DFT results

* Pb1 Sc2(10-10) surface [P63/mmc], 8.9 Å film: LDA (remark: doubtful: it includes the strain energy of another functional's geometry) surface formation energy 1.34 J/m2
* Cd2 Mg1 O2 S2 Zn1(110) surface [Amm2], 5.2 Å film: SevenNet-l3i5 (machine-learned potential) surface formation energy 0.64 J/m2
* anti-CdI2-type Ti2O(10-10) surface, 10.3 Å film: PBE surface formation energy 2.60 J/m2
* Ta2WCN2 [Amm2], (010) surface, 8.8 Å film: r2SCAN surface formation energy 3.58 J/m2